Simulation summary

Compound, Space group, Functional, Shortest Rh–B bond length [angstrom], Shortest Nd–Rh bond length [angstrom]
NdRh3B, Pm-3m, r²SCAN, 2.11, 2.99